{"compound": "Hf4N5", "space_group": "I4/m", "system": "(001) surface", "method": "r2SCAN", "work function [eV]": 2.75}
{"compound": "NbAl3N4", "space_group": "#194", "system": "(10-10) facet", "method": "r2SCAN", "work function [eV]": 3.11}
{"compound": "MgSc3N", "space_group": "#221", "system": "(110) facet", "method": "r2SCAN+rVV10", "work function [eV]": 3.62}
{"compound": "CoZrGe", "space_group": "#62", "system": "(101) facet", "method": "r2SCAN", "work function [eV]": 3.54}
{"compound": "Zn5ReZr6", "space_group": "#65", "system": "(132) facet", "method": "r2SCAN", "work function [eV]": 4.18}
{"compound": "SnRu4Ti2Ge", "space_group": "#141", "system": "(110) facet", "method": "r2SCAN", "work function [eV]": 4.37}
{"compound": "HfTi2N3", "space_group": "Cmcm", "system": "(010) surface", "method": "r2SCAN", "work function [eV]": 2.36}
{"compound": "FeW2B2", "space_group": "#71", "system": "(211) facet", "method": "r2SCAN", "work function [eV]": 4.94}
{"compound": "IrRuY2", "space_group": "#51", "system": "(011) facet", "method": "r2SCAN", "work function [eV]": 2.72}
{"compound": "NbP", "space_group": "#194", "system": "(10-10) facet", "method": "r2SCAN", "work function [eV]": 4.57}
{"compound": "TiW7", "space_group": "P4/mmm", "system": "(112) surface", "method": "r2SCAN", "work function [eV]": 4.81}
{"compound": "SrIrSi4", "space_group": "Pmma", "system": "(001) surface", "method": "PBEsol", "work function [eV]": 3.00}
{"compound": "Zr4InC2", "space_group": "P63/mmc", "system": "(20-21) surface", "method": "r2SCAN", "work function [eV]": 3.52}
{"compound": "RhPtNi2O8", "space_group": "#10", "system": "(10-1) facet", "method": "r2SCAN", "work function [eV]": 7.27}
{"compound": "In2AuPdRh", "space_group": "#10", "system": "(100) facet", "method": "r2SCAN+rVV10", "work function [eV]": 4.65}
{"compound": "Ti3C", "space_group": "#166", "system": "(0001) facet", "method": "PBEsol", "work function [eV]": 4.63}